formula  symmetry  case  method  remark  result  experiment
Ba2TaSnO6  Fm-3m  -  r2SCAN meta-GGA  -  density of states within about 0.4 eV of the Fermi energy 0.169 states/eV per atom  -
HfCoNiSi2  I-4m2  -  MACE-MPA-0 (machine-learned potential)  without LO-TO splitting  ω_max(Γ) 478 cm-1  -
Hf4Tl3  P6/mmm  -  PET-OMat-S (machine-learned potential)  -  E_f 0.20 eV atom⁻¹  -
NiPtGeSi  Pm  -  DFT (PBE)  -  density ρ 10.02 g/cm3; mean NN distance 2.400 Å; lattice constant a 5.485 Å; length of lattice vector b 3.571 Å; cell parameter along the c axis 5.997 Å; ∠(a, c) of the conventional cell 90.27 deg  -
cesium magnesium bromide  R-3m  -  DFT (PBEsol)  -  atomic volume 31.5 A^3/atom  -
SnSb2Te4  R-3m  sheet, 1 layer  rVV10  -  IP 5.00 eV  -
CaZn2Si2  Imm2  (100) slab, 8.2 Å film  DFT (PBE)  -  electron work function 3.86 eV  -
rubidium hexaiodoplatinate  Fm-3m  -  DFT (PBEsol)  -  E_f -1.00 eV atom⁻¹  -
RbKS3  Cmc2_1  (100) slab, 7.4 Å film  SCAN  -  IP 4.74 eV  -
LaBiAl2O6  R32  Zr on the Bi site (ZrBi), 1 in 4  DFT (PBEsol)  -  substitution energy E_sub -3.19 eV  -
NbMoTe4  P-6m2  -  rev-vdW-DF2  -  density of states within about 0.4 eV of the Fermi energy 0.464 states/eV per atom  -
zinc-blende copper(I) chloride  -  S on the Cl site (SCl), 1 in 16  DFT (PBEsol)  -  substitution energy E_sub 0.16 eV  -
TaSiC2  R3m  (11-20) slab, 8.0 Å film  rev-vdW-DF2  -  calculated bandgap 0.00 eV  -
alpha-diplatinum silicide  -  (100) slab, 11.8 Å film  DFT (PBEsol)  -  electron work function 5.31 eV  Pt2Si (I4/mmm): work function = 5.6 eV (approximate mid-value of reported values)
BiSbTe3  -  neutral missing Sb atom (VSb) in a sheet, 20-atom cell, from the pure elements  PET-OMat-S (machine-learned potential)  -  formation energy E_f 1.41 eV  -
NiAg2Al3  P4/mmm  -  PET-OMat-S (machine-learned potential)  -  polycrystalline shear modulus in the Voigt-Reuss-Hill approximation 25.22 GPa; polycrystalline Young's modulus (Hill) 69.92 GPa; single-crystal elastic constant C11 146.4 GPa; single-crystal elastic constant C12 96.02 GPa; single-crystal elastic constant C13 90.52 GPa; single-crystal elastic constant C33 103.4 GPa  -
MgAg2La  -  thin (110)-oriented layer, about 10 Å thick (on the ordered crystal's own axes), with Ca for the outermost La  RPBE  -  calculated bandgap 0.00 eV  -
MoRu  P-6m2  (11-20) surface, 4.1 Å film  r2SCAN meta-GGA  -  density of states within about 0.2 eV of the Fermi energy 1.140 states/eV per atom  -
Y2O3  -  (100) film, about 11 Å thick, with Se for the outermost O  r2SCAN meta-GGA  -  IP 4.88 eV  -
Fe2PtPd  Pmmm  (110) surface, 4.3 Å film  DFT (PBEsol)  -  E_surf 2.01 J m⁻²  -
magnesium oxide  R-3m  F on the O site (FO) (site 1 of 4), 12.5% F  DFT (PBEsol)  doubtful  M_tot per cell 0.100 μ_B; largest local magnetic moment (spin contribution) 0.014 μ_B  -
MoN  P63/mmc  S substituting for N, 1 in 16  r2SCAN meta-GGA  -  substitution energy E_sub 2.01 eV  -
Ga4AlP4As  Imm2  -  PET-OMat-S (machine-learned potential)  -  atomic volume 21.4 A^3/atom  -
PtTe  R-3m  ultrathin sheet, 2 layers  r²SCAN+D3(BJ)  -  mean NN distance 2.598 Å; height difference Δz between the highest and lowest atoms 10.76 Å; mean interlayer spacing ⟨d⟩ 6.763 Å  -